First-principles data

According to r2SCAN, Zr6NiAl2 (P-62m, no. 189) has a permittivity at 633 nm (ε1) of -0.20 and a permittivity at 633 nm (ε2) of 26. According to r2SCAN, YFeRh4Ga2 (P4/mmm, no. 123) has a permittivity at 633 nm (ε1) of 8.2 and a permittivity at 633 nm (ε2) of 24. At the r2SCAN level, Pd3B (Imm2, no. 44) shows a permittivity at 633 nm (ε1) of -8.2 and a permittivity at 633 nm (ε2) of 18. According to r2SCAN, Ca2Cu4SnGe3 (P-4m2) has a permittivity at 633 nm (ε1) of -8.1 and a permittivity at 633 nm (ε2) of 8.4.